Calculated properties

- InAlCl6 (No. 5), -0.5% equibiaxial strain in (001): rVV10 strain energy 0.275 meV/atom, average in-plane normal stress (+ tensile, − compressive) -0.359 GPa
- ZnIn2SnN4 (I-4), +2.25% shear strain between [100] and [001]: PBEsol+D3(BJ) strain energy 1.960 meV/atom, shearing stress (τ) 1.876 GPa
- HfAuIn (No. 216), +2% equibiaxial strain in (001): PBEsol strain energy 9.451 meV/atom, average in-plane normal stress (+ tensile, − compressive) 3.531 GPa
- magnesium orthotitanate (Mg2TiO4) (No. 164), applied [1-100]–[0001] shear of +3%: MACE-MPA-0 (machine-learned potential) strain energy 1.200 meV/atom, shearing stress (τ) 1.115 GPa
- hexagonal perovskite barium nickelate, under uniaxial strain of -1% in the [0001] direction: PBEsol strain energy 0.989 meV/atom, applied uniaxial stress (σ > 0 for tension) -2.468 GPa
- AgZn2GaSe4 (No. 121), under uniaxial strain of +1.2% in the [110] direction: r²SCAN+D4 strain energy 0.691 meV/atom, applied uniaxial stress (σ > 0 for tension) 0.787 GPa
- rocksalt lead selenide, +0.5% equibiaxial strain in (110): GFN1-xTB (tight binding) strain energy 0.709 meV/atom, average in-plane normal stress (+ tensile, − compressive) 0.857 GPa
- Sr2ZnO2Br2 (No. 12), +0.5% equibiaxial strain in (100): LDA strain energy 0.262 meV/atom, average in-plane normal stress (+ tensile, − compressive) 0.400 GPa
- Mg3HgS4 (No. 215), under biaxial strain of +3% in the (110) plane, other dimensions fixed: MACE-MPA-0 (machine-learned potential) strain energy 15.84 meV/atom, average in-plane normal stress (+ tensile, − compressive) 3.294 GPa
- Mg4SSe3 (Pm-3m), -1% uniaxial strain along [001]: PET-OMat-S (machine-learned potential) strain energy 0.664 meV/atom, applied uniaxial stress (σ > 0 for tension) -1.080 GPa
- MgCu2GeSe4 (No. 121), under uniaxial strain of -1.5% in the [001] direction: PBEsol strain energy 0.599 meV/atom, applied uniaxial stress (σ > 0 for tension) -0.566 GPa
- SnGe3S2Se2 (No. 160), -1.5% equibiaxial strain in (0001): LDA strain energy 3.192 meV/atom, average in-plane normal stress (+ tensile, − compressive) -1.597 GPa
- Pb4SnS3Se2 (Imm2), -3% biaxial strain in the (100) plane: LDA strain energy 18.18 meV/atom, average in-plane normal stress (+ tensile, − compressive) -3.888 GPa
- gallium monoxide (GaO) (No. 71), +4.5% equibiaxial strain in (001): PET-OMat-S (machine-learned potential) strain energy 36.22 meV/atom, average in-plane normal stress (+ tensile, − compressive) 8.615 GPa
- Sr2ZnO3 (No. 62), under biaxial strain of +2% in the (100) plane, other dimensions fixed: rigid-ion Morse (force field) strain energy 6.644 meV/atom, average in-plane normal stress (+ tensile, − compressive) 3.433 GPa
- Sc4PSe3 (No. 221), -1% equibiaxial strain in (111): TM strain energy 1.721 meV/atom, average in-plane normal stress (+ tensile, − compressive) -1.247 GPa